Simulation summary

| Formula | Space group | Functional | Shear modulus μ [GPa] | Young's modulus of elasticity [GPa] |
|---|---|---|---|---|
| LaSnSi | Cmcm | DFT (r2SCAN) | 35 | 90 |